Simulation summary

Crystal  Space group  System  Method  Result
TaAuAg  P4/nmm  (110) surface, 8.1 Å film  vdW-DF3-opt2  electronic density of states near the Fermi level (within about 0.2 eV) 0.667 states/eV per atom
niobium diarsenide  C2/m  copper substitutional on arsenic (8-fold site), 1 out of 24  DFT-HSE06  substitutional energy 2.81 eV
LiZrPdIn  F-43m  Pb substituting for In, 1 in 8  DFT-PBEsol  substitutional energy 0.80 eV
Co5Ga6  Immm  -  OFR2  computed E_gap 0.00 eV
ordered Cs0.5K0.5ZnAs  P-3m1  (11-20) facet, d_slab = 4.2 Å  DFT-r2SCAN  E_surf 0.38 J/m²
Bi2Ti  Fddd  -  PET-MAD-S 1.6 (machine-learned potential)  enthalpy of formation -0.18 eV atom⁻¹
Ba6RhSb2  P31m  neutral antimony vacancy, supercell size: 27 atoms  DFT-r2SCAN  electronic density of states near the Fermi level (within about 0.4 eV) 0.875 states/eV per atom
Hf2RuZn  P4/mmm  -  DFT-PBEsol  electronic density of states near the Fermi level (within about 0.4 eV) 0.482 states/eV per atom